Task: estimate the r2SCAN+rVV10 result for zinc blende GaN with Li on 12.5% of the cation sites and Ti on 25% of the cation sites (stress-free, one quasi-random Ga30Ti12Li6N48 cell) (remark: not checked against measurements).
Answer: total energy difference with respect to the wurtzite phase 87.6 meV per formula unit